B on Si's site with added H near the interface of HfO2 on Si(001), 0.0 Å into the amorphous HfO2 from interface 1, the upper (001) face of Si against HfO2
functional: DFT (r2SCAN)
remark: one site in one model; includes a wider rearrangement of the stack; the passivant doesn't stay bonded at the defect; not checked against measurements
energy gained on binding a free hydrogen atom when the Fermi level lies at the valence band maximum of silicon: 3.15 eV

substitutional nitrogen (N_O) with additional hydrogen near the a-Al$_{2}$O$_{3}$/a-InGaZnO$_{4}$ heterointerface, 6.5 Å from interface 1 on the amorphous InGaZnO$_{4}$ side
functional: hybrid DFT (HSE06)
remark: one site in one model; includes a wider rearrangement of the stack; the passivant doesn't stay bonded at the defect; an unsure charge correction; not checked against measurements
E$_{b}$(H) at constant q = +4 (vs. free H atom, E$_{b}$ > 0 means bound): 4.12 eV

substitutional zinc (Zn_In) with additional hydrogen near the a-HfO$_{2}$/a-In$_{2}$O$_{3}$ heterointerface, 3.1 Å from interface 1 on the amorphous In$_{2}$O$_{3}$ side
functional: HISS
remark: one site in one model; includes a wider rearrangement of the stack; not checked against measurements
E$_{b}$(H) at constant q = +2 (vs. free H atom, E$_{b}$ > 0 means bound): 5.91 eV
binding energy of H relative to a free H atom (positive if bound), Fermi level at the VBM of amorphous In$_{2}$O$_{3}$: 5.91 eV
energy required to remove the H atom to a free atom, with the Fermi level at midgap of amorphous In$_{2}$O$_{3}$: 5.31 eV

O vacancy with added H near the interface of SiO$_{2}$ on Si$_{0.75}$Ge$_{0.25}$(001) strained to Si, 0.4 Å from interface 1 on the amorphous SiO$_{2}$ side
functional: HISS
remark: one site in one model; its depth differs with its charge; not checked against measurements
E$_{b}$(H) at constant q = 0 (vs. free H atom, E$_{b}$ > 0 means bound): 1.49 eV
H binding energy E$_{b}$ (free-atom reference, positive if bound, E$_{F}$ at Si$_{0.75}$Ge$_{0.25}$ midgap): 1.49 eV
H binding energy relative to the gas-phase atom (positive when bound, electron chemical potential at the Si$_{0.75}$Ge$_{0.25}$ CBM): 1.49 eV

N on Si's site with added H near the SiO$_{2}$/Si(001) interface, model 3, 0.8 Å from interface 1 on the amorphous SiO$_{2}$ side
functional: HISS
remark: one site in one model; includes a wider rearrangement of the stack; its rebonding leaves an atom further out short of a bond; the passivant doesn't stay bonded at the defect; its depth differs with its charge; not checked against measurements
E$_{b}$(H) at constant q = +1 (vs. free H atom, E$_{b}$ > 0 means bound): 1.07 eV

missing O atom with H added, near the boundary of amorphous SiO$_{2}$ on amorphous InGaZnO$_{4}$ (model 2), 6.6 Å from interface 1 on the amorphous InGaZnO$_{4}$ side
functional: HISS
remark: one site in one model; the defect moves or rebonds away from this site; a lower structure may be missing; the passivant doesn't stay bonded at the defect; an unsure charge correction; its depth differs with its charge; not checked against measurements
binding energy of H relative to a free H atom (positive if bound), Fermi level at the VBM of amorphous InGaZnO$_{4}$: 5.70 eV
energy required to remove the H atom to a free atom, with the Fermi level at midgap of amorphous InGaZnO$_{4}$: 3.93 eV
binding energy E$_{b}$ referenced to an isolated H atom, positive for a bound state, for the Fermi level at the conduction band minimum of amorphous InGaZnO$_{4}$: 2.15 eV

nitrogen vacancy with an added hydrogen atom near the interface of Al$_{2}$O$_{3}$ deposited on GaN(0001), depth 4.1 Å in the GaN, Ga-polar (0001) face against Al$_{2}$O$_{3}$, interface 1
functional: hybrid DFT (HSE06)
remark: one site in one model; the passivant doesn't stay bonded at the defect; not checked against measurements
E$_{b}$(H) at constant q = +2 (vs. free H atom, E$_{b}$ > 0 means bound): 3.31 eV
binding energy relative to an isolated H atom (positive if bound) with the Fermi level at the valence band maximum of GaN: 2.79 eV
H binding energy E$_{b}$ (free-atom reference, positive if bound, E$_{F}$ at GaN midgap): 2.15 eV

C on O's site with added H near the interface of amorphous Al2O3 on amorphous InGaZn4O7, 0.3 Å into the amorphous Al2O3 from interface 1
functional: DFT (r2SCAN)
remark: one site in one model; includes a wider rearrangement of the stack; not checked against measurements
E$_{b}$(H) at constant q = +4 (vs. free H atom, E$_{b}$ > 0 means bound): 2.00 eV
E$_{b}$(H) at constant q = +3 (vs. free H atom, E$_{b}$ > 0 means bound): 3.05 eV
E$_{b}$(H) at constant q = +2 (vs. free H atom, E$_{b}$ > 0 means bound): 1.92 eV
binding energy E$_{b}$ referenced to an isolated H atom, positive for a bound state, for the Fermi level at the conduction band minimum of amorphous InGaZn$_{4}$O$_{7}$: 2.81 eV